At the hybrid DFT (HSE06) level, C-for-O substitution in the TiN(001)/a-HfO2/TiN(001) stack (excess O: 5.2 nm⁻²) (interface 1, first electrode layer from the oxide, 1 hafnium and 1 titanium neighbours, N = 8.6×10¹³ cm⁻²) (remark: one site in one model; the defect moves or rebonds away from this site; includes a wider rearrangement of the stack; not checked against measurements) shows a ΔE_f at the electrode Fermi energy (reference states: graphite, O2 molecule) of 5.60 eV.
According to hybrid DFT (HSE06), Ti substituting for Zr in a TiN(001)/monoclinic ZrO2(010)/TiN(001) stack (N = 9.2×10¹³ cm⁻², 2.0 Å from the electrode's outermost plane at interface 1, site with 1 N and 6 O bonds) (remark: one site in one model; a hybrid's energy for a metal is a doubtful reference; not checked against measurements) has a formation energy at the electrode's Fermi level (against hcp Ti and hcp Zr) of 1.32 eV.
At the DFT (r2SCAN) level, an orthorhombic Hf0.5Zr0.5O2 MIM capacitor with (111)-oriented TiN electrodes, 5.6 added O atoms per nm² and one Hf replaced by Ti (defect density 6.3×10¹³ cm⁻², site with O coordination number 7 in orthorhombic-phase Hf0.5Zr0.5O2, 3.0 Å from the outer plane of the electrode at interface 1) (remark: one site in one model; not checked against measurements) shows a formation energy at the electrode's Fermi level (against hcp Ti and hcp Hf) of 0.15 eV.
According to DFT (r2SCAN), Al on W's site in a stack of amorphous HfO2 between W(110) electrodes with 6.2 more O per nm² (in the electrode's outer plane at interface 1, at a site bonded to 2 O + 6 W, 8.8×10¹³ per cm²) (remark: one site in one model; includes a wider rearrangement of the stack; not checked against measurements) has a formation energy at the electrode's Fermi level (against fcc Al and bcc W) of -1.14 eV.